Compound; Symmetry; Functional; Machine learning force field (MLFF) energy of nondissociative H₂O adsorption at MLFF-relaxed geometries [eV]
(101̄4)-oriented N₂ScZr surface; R3̄m; PET-MAD; -0.70